{"compound": "zinc-blende InP", "system": "nearest-neighbor Si(In)–O(P) pair, charge state +2, Cs symmetry", "method": "RPBE at r²SCAN's lattice", "remark": "the defect has a further local mode, which wasn't calculated", "Si–O bond length at the defect (64-site supercell, single k-point) [Å]": 1.645}